Calculated properties

* Ge:ZrO2 in the monoclinic P21/c structure at 6.25% cation substitution, the dopants filling consecutive adjacent cation planes normal to the polar phase's c axis, Zr30Ge2O64 cell at its equilibrium lattice parameters: DFT-HSE06 (remark: not checked against measurements) short lattice constant of the pseudocubic cell 5.131 Å, intermediate edge length of the pseudocubic cell 5.147 Å, pseudocubic long-axis length 5.354 Å
* polar orthorhombic (Pca21) HfO2 with Ba on 3.12% of the cation sites and compensating vacancies on 1.56% of the O sites, clamped to the polar phase's (111) plane at -1% biaxial strain, in its own lowest orientation, one quasi-random Hf31BaO63 cell: DFT-r2SCAN (remark: not checked against measurements) short lattice constant of the pseudocubic cell 5.015 Å, intermediate edge length of the pseudocubic cell 5.067 Å, pseudocubic long-axis length 5.244 Å
* non-polar orthorhombic (Pbcn) HfO2 with Sc on 6.25% of the cation sites, compensating vacancies on 1.56% of the O sites and uncompensated vacancies on 1.56% of the O sites, zero pressure, one Hf30Sc2O62 SQS: r2SCAN+rVV10 (remark: not checked against measurements) short lattice constant of the pseudocubic cell 4.913 Å, intermediate edge length of the pseudocubic cell 5.196 Å, pseudocubic long-axis length 5.678 Å
* monoclinic (P21/c) HfO2 with Y on 6.25% of the cation sites and Ta on 6.25% of the cation sites, clamped to the polar phase's (001) plane at +2% biaxial strain, in its own lowest orientation, one quasi-random Hf28Y2Ta2O64 cell: DFT (LDA) (remark: not checked against measurements) short lattice constant of the pseudocubic cell 5.081 Å, intermediate edge length of the pseudocubic cell 5.089 Å, pseudocubic long-axis length 5.292 Å
* monoclinic (P21/c) ZrO2 with Yb on 12.5% of the cation sites and compensating vacancies on 3.12% of the O sites, stress-free, one quasi-random Zr28Yb4O62 cell: DFT-r2SCAN (remark: not checked against measurements) short lattice constant of the pseudocubic cell 5.192 Å, intermediate edge length of the pseudocubic cell 5.245 Å, pseudocubic long-axis length 5.336 Å
* monoclinic P21/c Hf0.5Zr0.5O2 with 3.12% cation-site Zn doping and 1.56% of O sites vacant for charge compensation, εxx = εyy = -2% referred to the polar phase's (001) plane, this phase's own lowest-energy orientation, one SQS realization, Zr16Hf15ZnO63: DFT (LDA) (remark: not checked against measurements) short lattice constant of the pseudocubic cell 4.895 Å, intermediate edge length of the pseudocubic cell 5.086 Å, pseudocubic long-axis length 5.313 Å
* tetragonal (P42/nmc) phase of HfO2 doped with Ba on 9.38% of cation sites, with 4.69% of the O sites vacant for charge compensation, zero pressure, one Hf29Ba3O61 SQS: DFT (LDA) (remark: not checked against measurements; the tetragonal cell is distorted, and is tetragonal only on average) short lattice constant of the pseudocubic cell 5.092 Å, intermediate edge length of the pseudocubic cell 5.099 Å, pseudocubic long-axis length 5.117 Å
* monoclinic P21/c ZrO2 with 12.5% cation-site Al doping and 3.12% of O sites vacant for charge compensation, zero pressure, one Zr28Al4O62 SQS: r2SCAN+rVV10 (remark: not checked against measurements) short lattice constant of the pseudocubic cell 5.068 Å, intermediate edge length of the pseudocubic cell 5.185 Å, pseudocubic long-axis length 5.256 Å
* tetragonal (P42/nmc) phase of ZrO2 doped with Gd on 6.25% of cation sites, with 1.56% of the O sites vacant for charge compensation, εxx = εyy = -2% referred to the polar phase's (111) plane, this phase's own lowest-energy orientation, one SQS realization, Zr30Gd2O63: r2SCAN+rVV10 (remark: not checked against measurements) short lattice constant of the pseudocubic cell 5.084 Å, intermediate edge length of the pseudocubic cell 5.096 Å, pseudocubic long-axis length 5.199 Å
* tetragonal (P42/nmc) phase of ZrO2 doped with Ba on 6.25% of cation sites, with 3.12% of the O sites vacant for charge compensation, εxx = εyy = 0% referred to the polar phase's (001) plane, this phase's own lowest-energy orientation, one SQS realization, Zr30Ba2O62: DFT-PBEsol (remark: not checked against measurements; the tetragonal cell is distorted, and is tetragonal only on average) short lattice constant of the pseudocubic cell 5.049 Å, intermediate edge length of the pseudocubic cell 5.158 Å, pseudocubic long-axis length 5.299 Å
* dual cation-doped m-HfO2 (P21/c) with Gd on 6.25% and Sc on 6.25% of cation sites and charge-compensating vacancies on 3.12% of O sites, zero pressure, one Hf28Gd2Sc2O62 SQS: r2SCAN+rVV10 (remark: not checked against measurements) short lattice constant of the pseudocubic cell 5.135 Å, intermediate edge length of the pseudocubic cell 5.177 Å, pseudocubic long-axis length 5.285 Å
* antipolar HfO2 (orthorhombic, Pbca, No. 61) with cation-site occupancies of 3.12% Y and 3.12% Sc and a compensating O-site vacancy fraction of 1.56%, zero pressure, one Hf30YScO63 SQS: r2SCAN+rVV10 (remark: not checked against measurements) short lattice constant of the pseudocubic cell 5.003 Å, intermediate edge length of the pseudocubic cell 5.069 Å, pseudocubic long-axis length 5.224 Å
* tetragonal (P42/nmc) phase of Hf0.5Zr0.5O2 doped with Nd on 18.8% of cation sites, with 4.69% of the O sites vacant for charge compensation, zero pressure, one Hf13Zr13Nd6O61 SQS: DFT (LDA) (remark: not checked against measurements; the tetragonal cell is distorted, and is tetragonal only on average; nearer to cubic than to tetragonal) short lattice constant of the pseudocubic cell 5.114 Å, intermediate edge length of the pseudocubic cell 5.117 Å, pseudocubic long-axis length 5.120 Å
* tetragonal polymorph of ZrO2 (P42/nmc) with cerium replacing 6.25% of the host cations, εxx = εyy = -1% referred to the polar phase's (001) plane, this phase's own lowest-energy orientation, one SQS realization, Zr30Ce2O64: DFT-PBEsol (remark: not checked against measurements) short lattice constant of the pseudocubic cell 5.026 Å, intermediate edge length of the pseudocubic cell 5.107 Å, pseudocubic long-axis length 5.221 Å
* tetragonal (P42/nmc) Hf0.5Zr0.5O2, clamped to the polar phase's (011) plane at -1% biaxial strain, in its own lowest orientation, one quasi-random Hf16Zr16O64 cell: DFT-r2SCAN (remark: not checked against measurements) short lattice constant of the pseudocubic cell 5.064 Å, intermediate edge length of the pseudocubic cell 5.064 Å, pseudocubic long-axis length 5.214 Å
* monoclinic (P21/c) Hf0.5Zr0.5O2 with La on 12.5% of the cation sites, Si on 6.25% of the cation sites and compensating vacancies on 3.12% of the O sites, stress-free, one quasi-random Hf13Zr13La4Si2O62 cell: DFT (LDA) (remark: not checked against measurements) short lattice constant of the pseudocubic cell 5.161 Å, intermediate edge length of the pseudocubic cell 5.185 Å, pseudocubic long-axis length 5.279 Å